First-principles data

PBEsol run on monoclinic Fe2CoMn (space group P2/m) finished: mean distance from the Mn site to its 8 nearest neighbours = 2.410 Å